{"formula": "Rb2PbCd2Se4", "sg": "C2/m", "xc": "HSE06", "theoretical E_gap [eV]": 2.03}
{"formula": "Y5LuN6", "sg": "C2/m", "xc": "HISS", "theoretical E_gap [eV]": 1.59}
{"formula": "La2Ni3Ge", "sg": "P-6m2", "case": "biaxially strained by -1% in the (0001) plane", "xc": "HISS+SOC", "theoretical E_gap [eV]": 0.00}
{"formula": "LaHfBiO6", "sg": "P312", "xc": "TASK", "theoretical E_gap [eV]": 3.11}
{"formula": "In2Ga2Se3Te", "sg": "Cm", "case": "+1% biaxial strain in the (100) plane", "xc": "r²SCAN+D3(BJ)", "theoretical E_gap [eV]": 0.69}
{"formula": "Mo3CuAl4", "sg": "P4/mmm", "xc": "AM05", "theoretical E_gap [eV]": 0.00}
{"formula": "Y2C3N6", "sg": "C2/m", "case": "-1.2% biaxial strain in the (001) plane", "xc": "HSE06", "theoretical E_gap [eV]": 3.56}
{"formula": "Sc2Co3Ga", "sg": "R-3m", "case": "at p = 5 GPa", "xc": "HSE06", "theoretical E_gap [eV]": 0.00}